First-principles data

NdMgCu4 in F-43m, cubic
functional: DFT-r2SCAN
formation energy from the elements: -0.18 eV/atom